We ran LDA on Mn₂V₂Cr₃Ru (Pmmm, No. 47) and found that its net spin moment is 0.2 Bohr magnetons per atom.
When Mn₂Co₃Ga (P3̄m1, No. 164) is calculated with r²SCAN, the net spin moment is 1.4 Bohr magnetons per atom.
We ran LDA on Co2Au2CuSb (P-6m2) and found that its net spin moment is 0.3 Bohr magnetons per atom.
When Ir₅Co₇ (P3m1, No. 156) is calculated with GGA-PBEsol (remark: not the ground state), the net spin moment is 1.0 Bohr magnetons per atom.
When AgFe₂SbTe₄ (I4̄2m, No. 121) is calculated with GGA-PBEsol (remark: not the ground state), the net spin moment is 0.7 Bohr magnetons per atom.
When Ru₂Mn (P3̄m1, No. 164) (lattice fixed to that of Fe₂Mn) is calculated with GGA-PBEsol, the net spin moment is 0.5 Bohr magnetons per atom.
We ran HSE on pyrochlore Y₂V₂O₇ (at 4.5 GPa) and found that its net spin moment is 0.2 Bohr magnetons per atom.
When Tl₂VI₅Br (I4mm, No. 107) (lattice fixed to that of Cs₂VI₅Br) is calculated with GGA-PBEsol (remark: doubtful: it relaxed to a cell whose proportions differ from the given one's by over 8%), the net spin moment is 0.1 Bohr magnetons per atom.
We ran GGA-PBEsol on CoPdNi3 (Imm2) (-1.2% uniaxial strain along [001]) and found that its net spin moment is 0.8 Bohr magnetons per atom.
When Pb₂NiO₃F (P4/nmm, No. 129) is calculated with GGA-PBEsol, the net spin moment is 0.0 Bohr magnetons per atom.
When MnRuSe2 (P-4m2) is calculated with LDA, the net spin moment is 0.4 Bohr magnetons per atom.
We ran GGA-PBEsol on NbV2O6 (P42/mnm) and found that its net spin moment is 0.3 Bohr magnetons per atom.
We ran r²SCAN on NbCo₂Pt (P4/mmm, No. 123) (lattice fixed to that of VCo₂Pt) and found that its net spin moment is 0.2 Bohr magnetons per atom.
We ran rev-vdW-DF2 on Ti₂VS₂Se₄ (P3m1, No. 156) and found that its net spin moment is 0.1 Bohr magnetons per atom.
We ran r²SCAN on gadolinium orthogallate (Pm3̄m, No. 221) (lattice fixed to that of LaGaO₃) and found that its net spin moment is 1.4 Bohr magnetons per atom.
We ran GGA-PBEsol on Ru5CoNi (R3m) and found that its net spin moment is 0.3 Bohr magnetons per atom.